{"compound": "diamond cubic Si", "space_group": "Fd-3m", "system": "Se on Si's site next to Te on Si's site, charge +1, spin 1/2, about C3v symmetry, nucleus: Si with 3 Si at 2.33 to 2.35 Å and 1 Te at 2.57 Å, 4.83 Å from the atom with the most spin, mean of 3 alike", "method": "DFT-HSE06", "remark": "probably depends on the cell's size; sensitive to the k-mesh", "spin density integrated over the atom's Voronoi cell [electrons]": 0.014, "p-orbital spin population in the atom's PAW sphere [electrons]": 0.003}